[r2SCAN, for the best-conducting or the mean polarisation] TiTa4C5 [I4/mmm] (remark: above a zero of ε1 at 2.36 eV that is too damped to count): Epl of the lowest plasmon mode (best-conducting or average polarization) = 23.61 eV
[r2SCAN, for the best-conducting or the mean polarisation] CaGa₃ [Pm-3m, no. 221]: Epl of the lowest plasmon mode (best-conducting or average polarization) = 13.43 eV
[r2SCAN, for the best-conducting or the mean polarisation] ScHfTi₂N₄ [P3m1, no. 156]: Epl of the lowest plasmon mode (best-conducting or average polarization) = 2.60 eV
[PBEsol, for the best-conducting or the mean polarisation] BaDyS₂ [Fd-3m, no. 227], wavelength: 555, thickness: 200: Epl of the lowest plasmon mode (best-conducting or average polarization) = 1.95 eV
[r2SCAN, for the best-conducting or the mean polarisation] PtAuAl₄ [P4/mmm, no. 123]: Epl of the lowest plasmon mode (best-conducting or average polarization) = 2.73 eV
[r2SCAN+rVV10, for the best-conducting or the mean polarisation] Tl₃Te₄Br [P4/mmm, no. 123]: Epl of the lowest plasmon mode (best-conducting or average polarization) = 2.73 eV
[r2SCAN+rVV10, for the best-conducting or the mean polarisation] CuSe [Cmcm]: Epl of the lowest plasmon mode (best-conducting or average polarization) = 1.79 eV
[r2SCAN+rVV10, for the best-conducting or the mean polarisation] Sr₂As [I4/mmm, no. 139] (remark: above a zero of ε1 at 0.69 eV that is too damped to count): Epl of the lowest plasmon mode (best-conducting or average polarization) = 9.97 eV